First-principles data

gaseous SeH(NMe2)⁻, doublet, in loosely held pieces, anion of: (dimethylamido)hydridoselenium / ωB97X-D3(BJ) / Hirshfeld atomic charge of Se -0.77 e / Hirshfeld spin density on Se 0.02